With rev-vdW-DF2, we obtain for Co3MoTi3V3W2 [No. 44] (remark: doubtful: it includes the strain energy of another functional's geometry) a TiVMoCo–TiVWCo mixing energy (F-43m endmembers as reference) of 0.127 meV atom⁻¹.